DFT results

Compound, Symmetry, Functional, Polycrystalline shear modulus in the Voigt-Reuss-Hill approximation [GPa], Young's modulus (Voigt–Reuss–Hill average) [GPa], Maximum zone-centre vibrational frequency of the computational cell [cm-1], Alloy formation enthalpy from the C2 parent compounds Ga6PAs5 and Ga6PSb5 [meV atom⁻¹], Hill-averaged Poisson ratio, H_V (empirical estimate) [GPa]
Ga6PSb3As2, C2, PET-OMat-S (machine-learned potential), 33.84, 83.58, 305.4, 26.20, 0.235, 5.110